crystal & functional & interface energy [J m⁻²] \\
\hline
Sb on diamond(001) & r2SCAN & 3.92 \\
YCu$_5$ on GaAs(001) & r2SCAN & 0.19 \\
TiRh$_3$ on AlGaSb$_2$(001) & r2SCAN & 0.08 \\
Tb on InAlAs2(001) & r2SCAN & -3.34 \\
Ti on InAlP$_2$(110) & r2SCAN & -1.36 \\
Rh$_3$Te$_2$ on Si(001) & r2SCAN & -0.99 \\
Ni$_3$Sn$_4$ on diamond(111) & r2SCAN & 3.84 \\
YRh$_2$ on AlN(10-10) & r2SCAN & 1.62 \\
La$_5$Si$_3$ on Si(001), with Be segregated at the interface & r2SCAN & 0.17 \\
Zr$_3$Cu$_4$Si$_2$ on Si(110) & r2SCAN & 0.66 \\
MoSi$_2$ on GaAs(001) & r2SCAN & 2.16 \\
TiSi on Si(111), with segregated Ca & r2SCAN & 1.02 \\